{"compound": "ordered Ta0.5Nb2.5In", "space_group": "#139", "method": "optB88-vdW", "volume [Å³/atom]": 19.1}
{"compound": "Pd7Sn7Pb", "space_group": "Pm", "method": "r2SCAN", "density [g/cm³]": 9.682, "mean distance to the nearest neighbour [Å]": 2.730, "lattice constant a [Å]": 5.618, "lattice constant b [Å]": 4.219, "lattice constant c [Å]": 13.19, "β of the conventional cell [°]": 102.1}
{"compound": "NaNpCO5", "space_group": "Pmn21", "system": "(100) surface, 12.2 Å film", "method": "PBEsol", "remark": "doubtful", "work function [eV]": 3.30}
{"compound": "Ag3Ti2", "space_group": "#129", "system": "(100)-oriented surface, film 5.0 angstroms in thickness", "method": "r2SCAN", "remark": "doubtful", "net moment [μB/atom]": 0.45}
{"compound": "Pb2Bi2S5", "space_group": "P-3m1", "method": "r²SCAN+rVV10", "lattice constant a [Å]": 4.091, "lattice constant c [Å]": 16.25, "density [g/cm³]": 6.997, "mean distance to the nearest neighbour [Å]": 2.853, "mean spacing of the layers [Å]": 16.25, "experimental value": "Pb2Bi2S5 (cosalite, Pnma): density 6.76 g/cm³"}
{"compound": "NdH2O2Cl", "space_group": "#11", "system": "(010)-oriented surface, film 3.8 angstroms in thickness", "method": "MACE-MPA-0 (machine-learned potential)", "surface energy [J/m2]": 0.38}
{"compound": "La2OS2", "space_group": "#72", "system": "neutral lanthanum self-interstitial (La_i), 30-site supercell, all Δμ = 0 relative to the elemental phases", "method": "HSE06", "remark": "doubtful: it includes the strain energy of another functional's geometry", "defect formation energy [eV]": 2.98}
{"compound": "Ni12Pt2Si7", "space_group": "#174", "system": "neutral platinum vacancy (V_Pt) (site 1 of 2), 42-site supercell, all Δμ = 0 relative to the elemental phases", "method": "PBEsol", "defect formation energy [eV]": 1.18}
{"compound": "InTl4I5", "space_group": "#71", "system": "(010)-oriented surface, film 10.3 angstroms in thickness", "method": "r2SCAN", "surface energy [J/m2]": 0.10}
{"compound": "Ti2VTa2C5", "space_group": "Cm", "method": "HSE06", "calculated band gap [eV]": 0.00}
{"compound": "AgBSe2", "space_group": "#122", "method": "rev-vdW-DF2", "remark": "doubtful: it includes the strain energy of another functional's geometry", "energy of formation [eV/atom]": -0.04}
{"compound": "Heusler InCu2Y", "system": "(110)-oriented surface, film 6.9 angstroms in thickness", "method": "r2SCAN", "work function [eV]": 3.72}
{"compound": "Hf4SnC2Bi", "space_group": "#187", "system": "neutral oxygen interstitial defect (O_i), 32-site supercell, all Δμ = 0 relative to the elemental phases", "method": "rev-vdW-DF2", "remark": "doubtful: it includes the strain energy of another functional's geometry", "defect formation energy [eV]": -2.73}
{"compound": "AlPt3", "space_group": "#221", "method": "HSE06", "density of states within about 0.4 eV of the Fermi level [states/eV per atom]": 0.492}
{"compound": "Li2WO4-IV", "space_group": "C2/c", "method": "sX-LDA", "calculated smallest direct gap [eV]": 5.042}
{"compound": "Al2AgZr2", "space_group": "#127", "system": "(100)-oriented surface, film 13.2 angstroms in thickness", "method": "r2SCAN", "remark": "doubtful: the k-mesh, or the interpolation on it, may be too coarse", "work function [eV]": 3.80}
{"compound": "BeRbF3", "space_group": "#19", "method": "HSEsol", "mean electron mass [m_e]": 0.58}
{"compound": "Ba4PdAu", "space_group": "C2/c", "method": "r2SCAN", "volume [Å³/atom]": 47.6}
{"compound": "IrCs2OCl5", "space_group": "#63", "system": "neutral chlorine self-interstitial (Cl_i), 36-site supercell, all Δμ = 0 relative to the elemental phases", "method": "HSE06", "remark": "doubtful: it includes the strain energy of another functional's geometry", "defect formation energy [eV]": 0.60}
{"compound": "Al3Ti2", "space_group": "#69", "method": "PBEsol", "volume [Å³/atom]": 15.8}
{"compound": "CrBa2O3F", "space_group": "#129", "system": "(100)-oriented surface, film 5.9 angstroms in thickness", "method": "HSE06", "calculated band gap [eV]": 2.04}
{"compound": "ordered ScIn0.8Ga0.2", "space_group": "#123", "system": "neutral indium-on-gallium antisite (In_Ga), supercell size: 40 atoms", "method": "r2SCAN", "density of states within about 0.4 eV of the Fermi level [states/eV per atom]": 0.781}
{"compound": "Ag4NiSc5", "space_group": "#123", "system": "(110)-oriented surface, film 4.6 angstroms in thickness", "method": "PBEsol", "work function [eV]": 3.44}
{"compound": "PtLaMg2", "space_group": "#63", "method": "N12", "density of states within about 0.4 eV of the Fermi level [states/eV per atom]": 0.583}
{"compound": "AlZn4Au5", "space_group": "#123", "system": "silver replacing zinc (Ag_Zn) (next to 1 Al, 8 Au and 5 Zn), 1 out of 16", "method": "LDA", "density of states within about 0.4 eV of the Fermi level [states/eV per atom]": 0.230}
{"compound": "SnRa2", "space_group": "#225", "system": "(311)-oriented surface, film 10.2 angstroms in thickness", "method": "PBEsol", "work function [eV]": 2.45}
{"compound": "BiLaCs2Se4", "space_group": "#10", "system": "zinc replacing bismuth (Zn_Bi), 1 out of 4", "method": "r2SCAN", "lattice constant a [Å]": 7.599, "lattice constant b [Å]": 4.473, "lattice constant c [Å]": 8.800, "mean distance from the doped site to its 6 nearest neighbours [Å]": 3.227, "change in volume per atom [%]": 0.838}
{"compound": "perovskite OsNaO3", "system": "(100)-oriented surface, film 10.7 angstroms in thickness", "method": "PBEsol", "work function [eV]": 5.12}
{"compound": "BaCaCdAsBi", "space_group": "#36", "method": "PBEsol", "energy of formation [eV/atom]": -0.88}
{"compound": "AgPt6Hf", "space_group": "#123", "system": "neutral platinum-on-silver antisite (Pt_Ag), supercell size: 32 atoms", "method": "r2SCAN", "density of states within about 0.4 eV of the Fermi level [states/eV per atom]": 0.778}
{"compound": "Ni5PdFe2", "space_group": "#55", "method": "PBEsol", "net moment [μB/atom]": 1.18}
{"compound": "ordered CdS0.75Se0.125Te0.125", "space_group": "#160", "system": "neutral cadmium vacancy (V_Cd) (site 5 of 8), supercell size: 48 atoms", "method": "SG4", "calculated widest gap near the Fermi level [eV]": 0.497, "calculated gap between filled and empty levels [eV]": 0.000}